Calculated properties

A neutral P-site vacancy (site 3 of 4) in ordered In0.25Al0.75P [Pc, no. 7] (32-atom supercell) was studied in DFT-HSE06, where its mean outward shift of the defect site's first shell of neighbours equals -0.127 Å and its largest shift of a host atom equals 0.712 Å. Within DFT-r2SCAN, neutral antisite Co on the Mn sublattice in MnCo2Sn [P4/mmm, no. 123] (32-atom supercell) is found to have a mean outward shift of the defect site's first shell of neighbours of -0.019 Å and a largest shift of a host atom of 0.058 Å. Within DFT-r2SCAN, a neutral O-site vacancy (site 4 of 6) in Sc3ZrO6 [P2_1/m, no. 11] (40-atom supercell) is found to have a mean outward shift of the defect site's first shell of neighbours of 0.038 Å and a largest shift of a host atom of 0.060 Å. Within DFT-r2SCAN, a neutral La-on-Ru antisite in La2Ru2Zn [C2/m] (30-atom cell) is found to have a mean outward shift of the defect site's first shell of neighbours of 0.161 Å and a largest shift of a host atom of 0.378 Å. Within DFT-PBEsol, neutral antisite Ca on the Sn sublattice (next to 8 Ca and 2 Sn) in Ca4MgSn3 [C2/c, no. 15] (32-atom supercell) is found to have a mean outward shift of the defect site's first shell of neighbours of 0.164 Å and a largest shift of a host atom of 0.336 Å. A neutral Ta-on-Co antisite (next to 2 Co, 2 Ir, 6 Ru and 2 Ta) in TaRu3IrCo3 [P-4m2] (32-atom cell) was studied in DFT-r2SCAN, where its mean outward shift of the defect site's first shell of neighbours equals 0.062 Å and its largest shift of a host atom equals 0.140 Å. A neutral O-site vacancy in K2MgC2O6 [R-3m, no. 166] (33-atom supercell) was studied in DFT-PBEsol, where its mean outward shift of the defect site's first shell of neighbours equals -0.185 Å and its largest shift of a host atom equals 0.195 Å. Within DFT-r2SCAN, a neutral Br-site vacancy (5-fold site) in RbCu2Br3 [Cmcm, no. 63] (24-atom supercell) is found to have a mean outward shift of the defect site's first shell of neighbours of -0.245 Å and a largest shift of a host atom of 0.741 Å. Within DFT-r2SCAN, a neutral Zr-site vacancy in ZrGa2Al [I-4m2, no. 119] (36-atom supercell) is found to have a mean outward shift of the defect site's first shell of neighbours of -0.075 Å and a largest shift of a host atom of 0.266 Å. A neutral Ba-on-K antisite in K2BaMo2O8 [R-3m] (26-atom cell) was studied in DFT-r2SCAN, where its mean outward shift of the defect site's first shell of neighbours equals -0.052 Å and its largest shift of a host atom equals 0.070 Å. A neutral Ge-on-Mn antisite (site 3 of 3) in La2Mn3ZnGe4 [P-4m2] (30-atom cell) was studied in DFT-PBEsol, where its mean outward shift of the defect site's first shell of neighbours equals 0.115 Å and its largest shift of a host atom equals 0.124 Å. Within DFT-r2SCAN, a neutral Ca-on-Al antisite (site 3 of 3) in Ca2Pt3PdAl4 [P-4m2] (30-atom cell) is found to have a mean outward shift of the defect site's first shell of neighbours of 0.189 Å and a largest shift of a host atom of 0.479 Å. A neutral As-on-Ga antisite in GaAlAs2 [Cm] (40-atom cell) was studied in DFT-PBEsol (remark: doubtful: the result may have an error that comes from the set-up or the analysis), where its mean outward shift of the defect site's first shell of neighbours equals 0.016 Å. Within DFT-r2SCAN, a neutral Os-site vacancy in ThOsSi3 [I4mm, no. 107] (25-atom supercell) is found to have a mean outward shift of the defect site's first shell of neighbours of -0.127 Å and a largest shift of a host atom of 0.180 Å. Within DFT-r2SCAN, a neutral Fr vacancy in Fr2AgGaF6 [Fm-3m] (30-atom cell) is found to have a mean outward shift of the defect site's first shell of neighbours of 0.011 Å and a largest shift of a host atom of 0.204 Å. A neutral Ti-site vacancy in KLaTi2O6 [P4/mmm, no. 123] (40-atom supercell) was studied in DFT-r2SCAN, where its mean outward shift of the defect site's first shell of neighbours equals 0.113 Å and its largest shift of a host atom equals 0.230 Å.